| formula | system | theory | remark | result |
|---|---|---|---|---|
| cleavage reaction N<sub>2</sub>H<sub>4</sub>(a) → 2 NH<sub>2</sub>(a) on the CH<sub>2</sub>CHCH<sub>2</sub>-covered Rh(211) facet (2.8 CH<sub>2</sub>CHCH<sub>2</sub> per square nanometre) | simulation cell of 1.07 nm² in the surface plane | RPBE//rev-vdW-DF2 | not checked against measurements | reaction energy with each species adsorbed separately -1.37 eV |
| dissociation of adsorbed CHC(O)CC(O)O into adsorbed CHC(O)CCO and O on Ir(100) | - | optB88-vdW//rev-vdW-DF2 | not checked against measurements | reaction energy with each species adsorbed separately 0.36 eV |
| Al(CH<sub>3</sub>CH(CH<sub>2</sub>)CH<sub>3</sub>)2(EtCp)* → Al(CH<sub>3</sub>CH(CH<sub>2</sub>)CH<sub>3</sub>)2* + (EtCp)* step on Al-terminated NiAl(100) | - | r2SCAN+rVV10//rev-vdW-DF2 | this method puts whole depositions too far uphill; a bond is so stretched that an adsorbate may be little more than its pieces; an adsorbate's ring lies on the surface, and has nearly left its metal | reaction energy with each species adsorbed separately -1.01 eV |
| cyclo[CH(SiH<sub>2</sub>)CHCHCHCH]* -> (Cp)* + SiH<sub>2</sub>* on Co/Si-terminated CoSi<sub>2</sub>(110) | - | r2SCAN+rVV10//rev-vdW-DF2 | not checked against measurements | reaction energy with each species adsorbed separately -0.11 eV |
| reaction cyclo[CCCHCHCHCH]* → CCHCHCHCHC* on Mo/Si-terminated tetragonal MoSi2(110) | - | rev-vdW-DF2 | not checked against measurements | reaction energy with each species adsorbed separately -0.11 eV |
| hydrogenated amorphous silicon carbide (SiC:H) with 42% H (modelled as Si40C44H60) | reaction Si-Si + CH3OH → Si-OCH3 + H-Si of one molecule with one Si-Si bond, lowest found in a search over such bonds | rev-vdW-DF2 on r2SCAN+rVV10 geometries | the same calculation in r2SCAN+rVV10 missed its lab check on reaction energies; the glass is a bond-switching model | ΔE<sub>r</sub> with respect to the isolated gas molecule and the empty glass host (exothermic if < 0) -0.12 eV |
| AlH(CH<sub>3</sub>)Cl(ads) → Al(CH<sub>3</sub>)Cl(ads) + H(ads) on RuAl(110) with mixed Al/Ru termination | - | RPBE//rev-vdW-DF2 | this method puts whole depositions too far uphill | reaction energy with each species adsorbed separately 0.03 eV |
| the reaction N2H4* → NH2NH* + H* on Ru(10-15) precovered with 0.6 cymene per nm² | 1.69 nm² cell, cymene: p-cymene | rev-vdW-DF2 | not checked against measurements; the search may have missed a lower arrangement of the layer | reaction energy with each species adsorbed separately -0.42 eV |